DFT results

* AuAl, (001) thin film, slab thickness of about 12 Å: DFT-PBEsol electron work function 4.4 eV
* Fe₂Ni (space group P-3m1), (0001) surface, film 12.1 angstroms in thickness: DFT-PBEsol electron work function 4.1 eV
* PtIr (space group R-3m), (11-20) surface, film 5.5 angstroms in thickness: DFT-PBEsol electron work function 5.4 eV
* CaCo2As2 (space group I4/mmm), (101) surface, 7.5 Å film: DFT-PBE electron work function 4.4 eV